Computed values

We ran B3PW91 on Cu2HgSnSe2S2 [Fmm2] and found that its calculated bandgap is 0.8 eV.

We ran HISS on the HfTiSi$_2$O$_8$ (010) surface [Immm] (9.4 Å thin film) (remark: doubtful: it includes the strain energy of another functional's geometry) and found that its specific surface energy is 1.2 J/m2.

We ran r2SCAN on a neutral Ni vacancy defect (VNi) (site 2 of 4) in palladium nickel nitride (PdNi$_3$N) [Cm] (30-site supercell, all Δμ = 0 relative to the elemental phases) and found that its defect formation energy is 1.4 eV.

We ran r2SCAN+rVV10 on a Bi dopant on a Se site (BiSe) in Ag$_3$NO$_3$Se [R3c] (1/4 substitution) and found that its ΔE$_{sub}$ is 1.3 eV.